With GGA-PBEsol, we obtain for Cs2SnGeCl6 (P4/mmm, tetragonal) a frequency of the lowest Γ-point optical mode (negative values denote imaginary frequencies) of -128.0 cm⁻¹.
With GGA-PBEsol, we obtain for Al4PAs3 (Pmm2, orthorhombic) a frequency of the lowest Γ-point optical mode (negative values denote imaginary frequencies) of 84.14 cm⁻¹.